Computed values

1. Sr3Ga3Ge2SbO14 [P321], +1.5% biaxial strain in the (0001) plane: r²SCAN+D3(BJ) lowest optical phonon at the zone centre (negative if imaginary) 47.41 cm⁻¹, mean electronic relative permittivity 3.239, long-wavelength refractive index (mean over directions) 1.800, birefringence (extraordinary less ordinary index) 0.013
2. monoclinic ordered MgTe0.5S0.5 [Cm, monoclinic]: RPA@r²SCAN (remark: doubtful: it includes the strain energy of another functional's geometry) energy of mixing from MgTe and MgS in the R-3m structure 62.87 meV/atom
3. CrGa2 [P6/mmm]: PBEsol magnetic moment 0.92 μB/atom
4. tetragonal AgIr3Ru2 [P4/mmm, tetragonal]: MACE-MPA-0 (machine-learned potential) elastic constant C44 90.32 GPa, Poisson's ratio (Hill average) 0.292, longitudinal speed of sound in a polycrystal 5.021 km/s, transverse speed of sound in a polycrystal 2.721 km/s, elastic Debye temperature 368.5 K